Calculated properties

MoH2Cp2 adsorbed on Mo(321) precovered with 10.8 NH per nm², 1.67 nm² cell | r2SCAN+rVV10//rev-vdW-DF2 (remark: the same calculation in rev-vdW-DF2 missed its lab check on clean surfaces; a pose with a barely broken bond is lower; an adsorbed state may be short-lived; an adsorbate's ring lies on the surface, and has nearly left its metal; it may split as it lands; it binds differently on the clean surface) | change in adsorption energy from the clean surface (positive if weaker): 4.46 eV
atomic H on Cp-precovered Rh(211) (1.7 Cp/nm²), periodic surface cell of 1.78 square nanometres | r2SCAN+rVV10//rev-vdW-DF2 (remark: the same calculation in rev-vdW-DF2 missed its lab check on clean surfaces; the search may have missed a lower arrangement of the layer; the slab's lower magnetic state isn't used; the clean surface's cell may differ in width) | change in adsorption energy from the clean surface (positive if weaker): -0.04 eV
Ru(acac)2 adsorbed on Al-terminated RuAl(100) precovered with 7.4 Al per nm², 1.61 nm² cell, acac: acetylacetonate | r2SCAN+rVV10//rev-vdW-DF2 (remark: the same calculation in rev-vdW-DF2 missed its lab check on clean surfaces; it binds differently on the clean surface) | change in adsorption energy from the clean surface (positive if weaker): -0.33 eV
chd adsorbed on Ru(0001) precovered with 1.9 (MeCp) per nm², 1.59 nm² cell, chd: 1,3-cyclohexadiene | rev-vdW-DF2 (remark: this method missed its lab check on clean surfaces; the clean surface's cell may differ in width) | change in adsorption energy from the clean surface (positive if weaker): 0.42 eV
BH₂ coadsorbed with acac on Ir(111) (acac preadsorbed at 1.9 nm⁻²), 1.61 nm² cell, acac: acetylacetonate | rev-vdW-DF2 (remark: this method missed its lab check on clean surfaces; the clean surface's cell may differ in width) | change in adsorption energy from the clean surface (positive if weaker): 0.10 eV
MoI4 adsorbed on Si-terminated tetragonal MoSi2(112) precovered with 6.5 CH3 per nm², 1.24 nm² cell | rev-vdW-DF2 (remark: this method missed its lab check on clean surfaces; the surface itself rearranges; an adsorbed state may be short-lived; it may split as it lands; the layer has a lower arrangement that the search missed; may include a further rebuilding of the surface; it binds differently on the clean surface) | change in adsorption energy from the clean surface (positive if weaker): 2.95 eV
AlH(CH₃)₂_ad on the CoAl(110) facet terminated by both Al and Co and already bearing CH₂CHCH₂ at a surface density of 3.3 nm⁻², periodic surface cell of 0.91 square nanometres | RPBE//rev-vdW-DF2 (remark: the same calculation in rev-vdW-DF2 missed its lab check on clean surfaces; an adsorbed state may be short-lived; it may split as it lands) | change in adsorption energy from the clean surface (positive if weaker): 0.66 eV
Cu(P(CH3)3) adsorbed on Al-terminated θ-CuAl2(001) precovered with 10.9 Al per nm², periodic surface cell of 1.83 square nanometres | RPBE//rev-vdW-DF2 (remark: the same calculation in rev-vdW-DF2 missed its lab check on clean surfaces; the clean surface's cell may differ in width) | change in adsorption energy from the clean surface (positive if weaker): -0.33 eV
SiHCl2 adsorbed on Si-terminated MnP-type RhSi(011) (axes b < a < c) precovered with 4.4 PF3 per nm², periodic surface cell of 1.58 square nanometres | RPBE//rev-vdW-DF2 (remark: the same calculation in rev-vdW-DF2 missed its lab check on clean surfaces; an adsorbed state may be short-lived) | change in adsorption energy from the clean surface (positive if weaker): 2.08 eV
SiH₂CH₃ on CoSi(100) with mixed Co/Si termination and an iPr-amd precoverage of 1.3 per nm², 1.56 nm² cell, iPr-amd: N,N'-diisopropylacetamidinate | r2SCAN+rVV10//rev-vdW-DF2 (remark: the same calculation in rev-vdW-DF2 missed its lab check on clean surfaces; the slab's lower magnetic state isn't used; the clean surface's cell may differ in width) | change in adsorption energy from the clean surface (positive if weaker): -0.05 eV
SiH₃SiHSiH₃ adsorbed on a Ni/Si-terminated NiSi(111) slab already carrying 1.9 dmap per nm², 1.54 nm² cell, dmap: 1-dimethylamino-2-propoxide | optB88-vdW//rev-vdW-DF2 (remark: the same calculation in rev-vdW-DF2 missed its lab check on clean surfaces; the layer has a lower arrangement that the search missed; the clean surface's cell may differ in width) | change in adsorption energy from the clean surface (positive if weaker): 0.29 eV
HI on Mo₃Si(110) with Si termination and an I precoverage of 5.9 per nm², periodic surface cell of 1.35 square nanometres | r2SCAN+rVV10//rev-vdW-DF2 (remark: the same calculation in rev-vdW-DF2 missed its lab check on clean surfaces; an adsorbed state may be short-lived; it binds differently on the clean surface) | change in adsorption energy from the clean surface (positive if weaker): 0.33 eV